With r²SCAN+rVV10//rev-vdW-DF2, we obtain for ZrHF3* on Al-terminated D0₂₃ (tI16) ZrAl3(110) (remark: the same calculation in rev-vdW-DF2 missed its lab check) a formation energy (against Zr(s), HF(g) and H2(g)) of -7.32 eV.
Calculations on an extra He atom in amorphous Ru50Ta50 (in one cell, at the highest saddle of the easiest endless path, with nearby atoms Ta 1.97, Ta 2.08, Ta 2.09, Ta 2.52 Å away, without zero-point energy) with DFT (r2SCAN) (remark: not checked against measurements; for H in metallic glasses such barriers are mostly above the measured ones; a learned potential made the glass) yield an activation energy of permeation (per atom, from He gas) of 4.15 eV.
With hybrid DFT (HSE06), we obtain for boron at the silicon position complexed with an interstitial copper atom in alpha-quartz silicon(IV) oxide (total magnetic moment 1 μB for q = +1 and 0 μB for q = 0) (remark: such energies were too low in their lab check) a vertical emission energy if radiative (electron capture at charge +1) of 3.79 eV, a vertical photoionization energy (electron release from charge 0) of 6.31 eV, a vertical emission energy if radiative (hole capture at charge 0) of 1.51 eV and a vertical photoionization energy (hole release from charge +1) of 4.03 eV.
With PW6B95-D3(BJ)//ωB97X-D3(BJ), we obtain for gas-phase abstraction from SnCl4 by SiCl3 to form SnCl3 and SiCl4 (remark: the same calculation in ωB97M-V missed its lab check on activation energies) an activation enthalpy at 298 K (from separated reactants, doublet path) of -2.1 kJ/mol.